Simulation summary

At the r2SCAN level, an O atom (bonded to 3 In; to 4 In without the defect; 3.42 Å from the defect) at interstitial H (charge +1; as a hydroxyl; nearest metals In at 2.4 Å, In at 2.6 Å, Ga at 2.8 Å, In at 2.8 Å and In at 3.0 Å) in amorphous In-Ga oxide (In:Ga = 3:1) (remark: such values missed their lab check; a learned potential made the glass; includes a lasting rearrangement of the glass) shows a ¹⁷O quadrupole coupling C_Q (eQV_zz/h) of 4.57 MHz and a quadrupolar asymmetry of 0.67.

According to HSE06 on r2SCAN geometries, an H atom (neighbours In at 1.84 Å (which has 5 O), Zn at 2.12 Å (4 O), In at 2.30 Å (4 O); nearest O at 2.45 and 2.53 Å) at an O vacancy with one H 2.1 Å away (charge -1; as H on metal; the missing O was bonded to 3 In and 1 Zn; the metals nearest to the vacant site are Zn at 1.7 Å, In at 1.7 Å, In at 2.1 Å, In at 2.6 Å and Zn at 3.6 Å) in amorphous oxide with a metal composition of In:Ga:Zn = 2:1:2 (remark: such values missed their lab check, which had only other elements; a learned potential made the glass; it may ionize in a larger cell; metals trap two of the electrons, and in HSE06 such forms are almost never as stable as charge +1) has a ²H C_Q of 0.040 MHz and a quadrupolar asymmetry of 0.58.

According to PBE0-D3(BJ)/SMD//B3LYP-D4, the reaction of H<sub>3</sub>O⁺(aq) with the SiO<sub>2</sub> model cluster SiF<sub>3</sub>-OSiH<sub>3</sub> that hydrolyzes the Si–O bond (6 further explicit waters, etchant at 1 mol/L, associative path) (remark: this method missed its lab check; rough, as its top isn't a saddle; probably too high, as the hydronium must stay beside the bond) has an effective activation Gibbs energy at 25 °C (maximum rise above the lowest preceding minimum, reactants included) of 40.9 kJ mol⁻¹ and a log10 of the Eyring rate constant per bond (s⁻¹) at 25 °C and 1 M etchant of 5.6.

According to r2SCAN, a free-standing 1.12 nm thick (101) film of CuAl2 (I4/mcm) (18 atomic layers, both faces Al-terminated and cut 0.34 Å above the next Cu layer, with 4.3 Cl atoms/nm² adsorbed in an ordered layer on the top face, 300 K, current along [010]) (remark: not checked against measurements; for the clean film: partly reconstructed from the ideal cut) has a ballistic conductance ratio G/G<sub>clean</sub> (same crystallographic direction) of 0.776.

At the PBE0-D3(BJ)//ωB97X-D3(BJ) level, the gas-phase ligand exchange Co(EtCp)2 + AlH3 → CoH(EtCp) + AlH2(EtCp) (remark: not checked against measurements) shows a molar reaction enthalpy Δ<sub>r</sub>H at T = 298 K of 65.3 kJ mol⁻¹.

At the r2SCAN ΔSCF on r2SCAN+rVV10 geometries level, a C atom (bonded to H, O and 2 C; one of 4 alike) of intact adsorbed Ti(OiPr)4 on bare β-Si3N4(0001) (coverage 0.67 per nm²) (remark: not checked against measurements; the surface is metastable, as it has a lower form) shows a core-level C 1s binding-energy shift (relative to C bonded to H, O and 2 C in gaseous Ti(OiPr)4) of 0.67 eV, an initial-state part of the C 1s shift (relative to C bonded to H, O and 2 C in gaseous Ti(OiPr)4) of 1.73 eV and a final-state (screening) part of the C 1s shift (relative to C bonded to H, O and 2 C in gaseous Ti(OiPr)4) of -1.06 eV.

At the HSE06 level, substitutional Sc on the Hf site (Sc<sub>Hf</sub>) in HfO<sub>4</sub>Si (No. 141) (charge +1, spin 1, about C1 symmetry, nucleus: O with 1 Si at 1.65 Å and 2 Hf at 2.18 to 2.28 Å, 4.39 Å from the atom with the most spin) (remark: a lower, rearranged state exists) shows a ¹⁷O principal hyperfine coupling constant (smallest in magnitude) of 0.96 MHz, an oxygen-17 hyperfine interaction tensor eigenvalue with the middle absolute value of 1.42 MHz, a principal component of A(¹⁷O) with the largest absolute value of -58.8 MHz and a core spin-polarisation contribution to A<sub>iso</sub>(¹⁷O) of 16.8 MHz.

At the RPBE//r2SCAN+rVV10 level, the etch step (*GeH)(*Si)2Si(OH) + HCl(g) → (*GeH)(*Si)2SiCl + H2O(g) (HCl replacing OH) on Si0.5Ge0.5(100), with OH on each dimer's Si and H on its Ge, on alternate sides of the row (at the Si that starts bonded to O at 1.66, Si at 2.35, Si at 2.36 and Ge at 2.47 Å, whose 1.66 Å bond breaks, 1.22 nm² cell) (remark: r2SCAN+rVV10 missed its lab check on barriers; one random arrangement of the alloy) shows an activation energy from the adsorbed state of 0.90 eV, a transition-state energy relative to the separated reactants of 0.77 eV and a ΔE‡_rev (adsorbed products → TS) of 0.90 eV.

At the r2SCAN on r2SCAN+rVV10 geometries level, intact adsorbed NH3 on distorted, bare (100) slab of cubic TaN (coverage 0.65 per nm²) (remark: the thin slab distorts; the surface is metastable, as it has a lower form) shows a WF after adsorption of 2.84 eV.

According to r2SCAN, the N-Ta pair (N<sub>O</sub>–Ta<sub>Zr</sub>) in monoclinic O<sub>2</sub>Zr (No. 14) (charge 0, on the O site with 4 Zr at 2.15 to 2.27 Å, atom: Ta with 1 N at 1.98 Å and 6 O at 1.98 to 2.23 Å, part of the defect) has a net Bader charge on Ta in the ground state of 2.85 e.

At the RPBE on r2SCAN geometries level, the recoil ejection of GaCl from the surface of a-InGaZnO<sub>4</sub> dosed with 6.0 HCl per nm², starting from the bare surface (kick along the outward normal to the group GaCl as a whole with ligands that it shared with its neighbours, which has 4 Ga-O and 1 Cl-Zn bonds to the surface and whose Ga lies 3.52 Å below the highest atom, 1.16 nm² cell at 0 K) (remark: not checked against measurements; a learned potential made the glass) shows a ΔE for removal of neutral GaCl to infinity (all atoms frozen) of 7.40 eV.

According to TASK, near-interfacial oxygen vacancy in the SiO<sub>2</sub>/Si(111) system (2.4 Å into the amorphous SiO2 from interface 1, at a site bonded to 2 Si) (remark: one site in one model; shallow levels aren't counted) has a stable charge state throughout the Si band gap of 0.00 e.

At the r2SCAN on HSE06 geometries level, substitutional Au on the In site (Au<sub>In</sub>) in bixbyite In<sub>2</sub>O<sub>3</sub> (charge +1, spin 1/2, on the In site with 6 O at a mean 2.18 Å, about Ci symmetry, nucleus: In with 6 O at 2.11 to 2.23 Å, 3.84 Å from the atom with the most spin, mean of 2 alike) (remark: this charge is never the stable one; the isotropic part lacks core polarization) shows a ¹¹⁵In isotropic hyperfine constant of -4.45 MHz and an axial component of the ¹¹⁵In hyperfine tensor, (A∥ − a<sub>iso</sub>)/2 of 0.58 MHz.

At the r2SCAN ΔSCF on r2SCAN+rVV10 geometries level, a surface Co atom (bonded to 7 Si, and to Zr of the adsorbate; 0.6 Å below the adsorbate-free surface's top heavy atom; one of 3 alike) beside intact adsorbed ZrCp(NMe2)3 on pristine CoSi<sub>2</sub>(111) terminated by a complete Si–Co–Si triple layer (coverage 0.91 per nm²) (remark: its lab check passed, but had no case like this; partly dissociated, with a bond stretched by over 18%) shows a XPS chemical shift of Co 2p3/2 from the substrate component of -0.17 eV, a Co 2p3/2 initial-state shift vs. the substrate line of -0.08 eV and a final-state (screening) contribution to the Co 2p3/2 binding energy shift from the substrate line of -0.09 eV.

At the rev-vdW-DF2 level, surface reaction Co(CH<sub>3</sub>N(CH<sub>3</sub>)CH<sub>2</sub>CHN(CH<sub>3</sub>)CH<sub>3</sub>)Cl<sub>2</sub>* = CoCl<sub>2</sub>* + CH<sub>3</sub>N(CH<sub>3</sub>)CH<sub>2</sub>CHN(CH<sub>3</sub>)CH<sub>3</sub>* at Co(0001) (remark: this method puts whole depositions too far uphill) shows a Δ<sub>r</sub>E for separately adsorbed species of -0.73 eV.

At the r2SCAN+rVV10 level, the reaction Hf-O + H2 → Hf-H + H-O of one molecule with one Hf-O bond in non-crystalline HfAl<sub>2</sub>O<sub>5</sub> (at one 2 Å bond picked as typical, with the attacked Hf bonded to 7 O, and the leaving O to 1 Al and 2 Hf at angles of 103° and 121° to the bond, in the product) (remark: a learned potential made the glass; the attacked bond doesn't fully break) shows a net atomic charge on the attacked Hf (Bader) of 2.50 e, a q<sub>Bader</sub>(leaving O) of -1.41 e, a net atomic charge of the molecule's attacking H from Bader analysis of -0.50 e and a QTAIM charge of the transferred H atom of 0.63 e.

At the B3LYP-D4/C-PCM level, the second intermediate in the aqueous cleavage of the Hf-O bond of Hf(OH)3-OY(OH)2(H2O) (a cluster model of doped or mixed HfO2) by H3PO4 (3 further explicit waters, etchant at 1 mol/L, a path on which the metal first binds the new group; at this point: with the bond whole and a new group other than water on the metal) shows a Hf(central)–O(leaving) bond length of 2.391 Å.

According to HISS, Si dangling bond back-bonded to three Si atoms, plus added OH, near the HfSiO<sub>4</sub>/Si(001) interface (0.7 Å into the Si from interface 1, the upper (001) face of Si against HfSiO4) (remark: one site in one model; the site was built around H, so may be tight; a lower structure may be missing; its depth differs with its charge; not checked against measurements) has a dissociation energy into the defect plus a free OH radical (positive if bound), charge 0 conserved of 4.58 eV, a binding energy (bound if positive) w.r.t. the free OH radical, p-type limit with E<sub>F</sub> at the VBM of Si of 4.34 eV, an E<sub>bind</sub> (gas-phase OH radical reference, >0 = bound), E<sub>F</sub> at midgap of Si of 4.58 eV and a binding energy (positive if bound) relative to a free OH radical, Fermi level at the CBM of Si of 4.47 eV.

At the r2SCAN level, an O atom (bonded to 3 Ga; 2.85 Å from the defect) at an O vacancy (charge +2; the missing O was bonded to 2 In and 2 Ga; nearest metals Ga at 2.1 Å, In at 2.3 Å, Ga at 2.4 Å, In at 2.7 Å and Ga at 3.3 Å) in amorphous oxide with a metal composition of In:Ga:Zn = 2:3:1 (remark: such values missed their lab check; a learned potential made the glass) shows a ¹⁷O quadrupole coupling C_Q (eQV_zz/h) of 6.13 MHz and a quadrupolar asymmetry of 0.53.

According to LAK on r2SCAN geometries, AlAs:Si (F-43m, [Si] = 1.4×10²¹ cm⁻³, 6.25% of the As sublattice) (periodic array of neutral dopants, at the undoped r2SCAN lattice, no spin-orbit coupling) (remark: not checked against measurements) has an ε<sub>v</sub> − ε<sub>F</sub> of 0.182 eV and an E<sub>C</sub> − E<sub>F</sub> of 2.169 eV.

According to PBEsol, the band of the O-O stretch of OH bonded to Hf and O (one mode per cell) at the reacting site after the step O-HfCl3* + H2O2 → O-HfCl2(OOH)* + HCl (earlier: HfCl4 binds at O-H and loses Cl as HCl) on α-cristobalite SiO2(101) with 4.9 single silanols per nm² (1.6 nm² cell) (remark: not checked against measurements; the product may have lower forms; rough, from few k-points) has an infrared intensity per cell, sum of the two in-plane polarizations of 180 km/mol.

According to r2SCAN+rVV10, a freestanding Hf<sub>0.5</sub>Zr<sub>0.5</sub>O<sub>2</sub> membrane with (001) faces and 2 cation layers, derived from the tetragonal P42/nmc polymorph (indexed on a 3.6 × 3.6 × 5.2 Å cell, Hf and Zr in alternate planes, with 2 H2O taken up on each face per 26 Å² cell) (remark: not checked against measurements; it may have no barrier to the lower form; sensitive to the arrangement of H; only metastable) has an effective coordination number in cation layer 1, counted from the surface with the higher vacuum level of 7.5 and an effective coordination number in cation layer 2, counted from the surface with the higher vacuum level of 6.9.

According to r2SCAN on HSE06 geometries, substitutional Cr on the La site (Cr<sub>La</sub>) in hexagonal La<sub>2</sub>O<sub>3</sub> (charge -1, spin 2, about C1 symmetry, nucleus: La with 7 O at 2.34 to 2.96 Å, 3.98 Å from the atom with the most spin) has a Voronoi spin population of the atom of 0.004 electrons.

At the r2SCAN+rVV10 level, the reaction Ge-Se + CH3OH → Ge-OCH3 + H-Se of one molecule with one Ge-Se bond in non-crystalline GeSe (at one 2.58 Å bond picked as typical, with the attacked Ge bonded to 2 Se and 1 Ge, and the leaving Se to 3 Ge at angles of 92° and 93° to the bond) (remark: this method missed its lab check on reaction energies; a learned potential made the glass; other bonds change too; includes a lasting rearrangement of the glass) shows a Δ<sub>r</sub>E relative to the infinitely separated molecule and glass, negative if exoergic of 1.86 eV.

At the TASK on r2SCAN+rVV10 geometries level, the Hf/o-ZrO<sub>2</sub>/Hf stack in short circuit ((001)-oriented Pca2_1 film, (0001)-oriented metal) (8 cation planes thick, hcp Hf strained to fit the film, abrupt single-domain model, polarization counted from cubic fluorite) (remark: the same calculation in r2SCAN+rVV10 missed its lab check; includes any change in the interface's bonding) shows an n-type SBH difference between polarization states (away from minus toward the electrode) of 0.12 eV.

At the DLPNO-CCSD(T)/CBS//B3LYP-D4 plus ωB97M-V/SMD solvation level, HF<sub>2</sub>⁻-mediated Si–O bond scission in the SiO<sub>2</sub> model cluster Si(OH)<sub>2</sub>F-OSi(OH)<sub>3</sub> in water (no further explicit waters, etchant at 1 mol/L, associative path) (remark: this method missed its lab check; with so few waters the separated reactants lie too high, so the etchant seems too reactive) shows a free energy of the pre-reaction complex with respect to the isolated reactants at 25 °C of -15.8 kJ mol⁻¹, a ΔG<sub>TS1</sub> relative to the sum of the isolated reactants (Si–F bond making, T = 25 °C) of 4.3 kJ mol⁻¹, a relative Gibbs energy of the intermediate adduct (25 °C, separated reactants taken as zero) of -16.6 kJ mol⁻¹, a relative Gibbs energy of TS2 (Si-O cleavage and H transfer, 25 °C, separated reactants = 0) of 22.8 kJ mol⁻¹ and a ΔG(separated reactants → product complex) at 25 °C of -40.9 kJ mol⁻¹.

At the r2SCAN level, In on Si's site with added H near the interface of pseudomorphic Si0.75Ge0.25 on Si(001) (3.4 Å into the Si from interface 1) (remark: one site in one model; shallow levels aren't counted) shows a stable charge state across the Si<sub>0.75</sub>Ge<sub>0.25</sub> band gap of 0.00 e.

At the r2SCAN level, an O atom (bonded to 4 Zn; 3.32 Å from the defect) at an O vacancy with one H 2.8 Å away (charge -1; as H on metal; the missing O was bonded to 3 Ga; the metals nearest to the vacant site are Ga at 1.5 Å, Ga at 1.6 Å, Ga at 2.5 Å, Zn at 3.3 Å and Zn at 3.7 Å) in amorphous Ga-Zn-O with Ga:Zn = 1:2 (remark: such values missed their lab check; a learned potential made the glass; metals trap two of the electrons, and in HSE06 such forms are almost never as stable as charge +1) shows a ¹⁷O quadrupole coupling C_Q (eQV_zz/h) of -1.50 MHz and a quadrupolar asymmetry of 0.81.

According to r2SCAN on r2SCAN+rVV10 geometries, the reaction Ta-O + HBr → Ta-Br + H-O of one molecule with one Ta-O bond in non-crystalline Ta<sub>2</sub>O<sub>5</sub> (at the bond with the lowest transition state found) (remark: barely checked against measurements; a learned potential made the glass; probably about 0.2 eV too low, to judge by coupled cluster on molecules; the search is unsure in glasses with a metal; the molecule may have easier ways to react; the attacked bond doesn't fully break) has a reaction barrier measured from the molecule's most stable state beside the bond of 0.23 eV.

At the PBEsol on HSE06 geometries level, the Al-Hf pair (Al<sub>Y</sub>–Hf<sub>Y</sub>) in bixbyite O<sub>3</sub>Y<sub>2</sub> (charge 0, spin 1/2, on the Y site with 6 O at a mean 2.28 Å and the Y site with 6 O at a mean 2.28 Å, about C1 symmetry, nucleus: O with 4 Y at 2.23 to 2.31 Å, 4.09 Å from the atom with the most spin) (remark: the sign means little, as η is near 1) shows an e²qQ/h for ¹⁷O of -0.86 MHz.

At the r2SCAN level, (Mg, Ta) co-doped layered hexagonal GaN with 16.7% Mg and 8.33% Ta on the cation sites, layers held flat (stress-free, one quasi-random Ga36Mg8Ta4N48 cell) (remark: not checked against measurements) shows an a lattice parameter of 3.388 Å and a c-axis lattice parameter of 4.567 Å.

At the HSE06 level, interstitial Ti (Ti<sub>i</sub>) in Dy<sub>2</sub>O<sub>3</sub> (No. 206) (remark: a lower state may be missing; this method missed its lab check on levels) shows an emission linewidth at 300 K for hole capture by the +2 charge state of 0.70 eV.